Calculated properties

At the DFT-PBE level, a sheet of Al5Ga3Te4Se4 (+1.6% biaxial strain in its plane) (remark: doubtful) shows an E$_{vac}$ − E$_{VBM}$ of 5.24 eV.

According to MACE-MPA-0 (machine-learned potential), InGa2AlO6 [R3] (+1% biaxial strain in the (0001) plane, other dimensions held) has a total energy per atom referenced to zero strain of 3.132 meV/atom and an avg. in-plane stress (+ = tension) of 4.713 GPa.